| compound | theory | calculated smallest vertical gap minus fundamental gap at the optimally tuned hybrid level [eV] |
|---|---|---|
| cubic spinel ZnIn₂O₄ | an optimally tuned hybrid (PBE-based, with a spin-orbit correction) | 0.02 |